{"formula": "3R-MoSSe", "case": "+2% equibiaxial strain in (0001)", "xc": "GFN1-xTB (tight binding)", "remark": "doubtful: it relaxed to a cell whose proportions differ from the given one's by over 8%", "hole mass (harmonic mean over directions) [m_e]": 1.150, "energy relative to the unstrained cell [meV/atom]": 7.770, "mean in-plane stress, positive in tension [GPa]": 3.219}
{"formula": "Mg2HfSiO6", "sg": "R3", "xc": "DFT (r2SCAN)", "remark": "doubtful", "hole mass (harmonic mean over directions) [m_e]": 3.056}
{"formula": "SiGe", "sg": "F-43m", "case": "on the lattice of SiSn", "xc": "DFT (r2SCAN)", "mean distance to the nearest neighbour [Å]": 2.604, "mean distance from the Ge site to its 4 nearest neighbours [Å]": 2.604}
{"formula": "CuGaF4", "sg": "Cmmm", "case": "on the lattice of CuInF4", "xc": "DFT-PBE", "remark": "doubtful", "density of states within about 0.2 eV of the Fermi level [states/eV per atom]": 0.262}